First-principles data

Within r2SCAN meta-GGA, the (11-20) face of CuCoO3 (space group #148) (7.2 Å thick film) (remark: doubtful: the cell isn't fully relaxed) is found to have a density of states within about 0.2 eV of the Fermi level of 0.414 states/eV per atom, a spin polarisation near the Fermi level of -18.42 % and a largest spin moment on one atom of 1.809 μB.

The (110) face of CrMoNbTa (space group #216) (4.4 Å thick film) was studied in GGA-PBEsol, where its density of states within about 0.2 eV of the Fermi level equals 1.506 states/eV per atom.

Within DFT-LDA, GeSSe (space group #25) (remark: doubtful: it relaxed to a cell whose proportions differ from the given one's by over 8%) is found to have a density of states within about 0.2 eV of the Fermi level of 0.141 states/eV per atom.

Within HSE12, α-Po is found to have a density of states within about 0.2 eV of the Fermi level of 0.467 states/eV per atom and a mean Fermi velocity of 20.00 10⁵ m/s.